Simulation summary

crystal, space group, system, method, surface energy [J/m²]
Sc2Co3Ge, P63/mmc, (0001) surface, r2SCAN, 1.7